Simulation summary

Hg$_{2}$CdZnS$_{4}$ (No. 31) / r²SCAN+rVV10 / mass density: 6.19 g cm⁻³ / energy relative to competing phases: 27 meV/atom / atomisation energy per atom: 2.63 eV/atom
CsPbSb (P3m1) / r2SCAN meta-GGA / mass density: 5.89 g cm⁻³ / energy relative to competing phases: 17 meV/atom / atomisation energy per atom: 2.47 eV/atom
Ca$_{3}$(BO$_{3}$)$_{2}$ (No. 58) / r2SCAN meta-GGA / mass density: 2.90 g cm⁻³ / energy relative to competing phases: 28 meV/atom / atomisation energy per atom: 6.36 eV/atom; vs measured: Ca3(BO3)2 (takedaite, R-3c): density = 3.1 g/cm³ (measured specific gravity)
LiMg$_{6}$N$_{4}$ (No. 215) / GGA-PBEsol / mass density: 2.58 g cm⁻³ / energy relative to competing phases: 347 meV/atom / density of states at the Fermi level: 0.16 per eV per atom
PdPt$_{2}$Ga$_{6}$ (No. 164) / r2SCAN meta-GGA / mass density: 9.72 g cm⁻³ / energy relative to competing phases: 8 meV/atom / atomisation energy per atom: 4.18 eV/atom / density of states at the Fermi level: 0.35 per eV per atom
Cs2NaNi2PtRhTe6 (C2/m) / r²SCAN+rVV10 / mass density: 6.44 g cm⁻³ / atomisation energy per atom: 3.67 eV/atom
TiWO$_{5}$ (No. 12) / r2SCAN meta-GGA / mass density: 5.69 g cm⁻³ / energy relative to competing phases: 64 meV/atom / atomisation energy per atom: 6.52 eV/atom
Mg$_{2}$Ga$_{2}$Sb$_{2}$TeSe (No. 6) / r²SCAN+rVV10 / mass density: 4.53 g cm⁻³ / energy relative to competing phases: 93 meV/atom / atomisation energy per atom: 3.20 eV/atom